DFT results

Within r2SCAN+D3(BJ), TeSe2 [C2] (at 2 GPa) is found to have a b of 4.080 Å, a cell parameter along the c axis of 5.374 Å, a D<sub>calc</sub> of 5.981 g/cm3, a mean nearest-neighbor separation of 2.505 Å, a minimum distance from Te to its nearest neighbors of 2.625 Å and a longest Te–X distance (X = first-shell neighbor) of 2.625 Å.

Within PET-OMat-S (machine-learned potential), Au2 Co4 Mg1 Mn1 N2 [No. 139] is found to have a G<sub>VRH</sub> of 77.60 GPa, a Young's modulus (Voigt–Reuss–Hill average) of 201.3 GPa, a C11 of 318.3 GPa, a C12 of 115.0 GPa, a C13 of 93.27 GPa and a C33 of 261.3 GPa.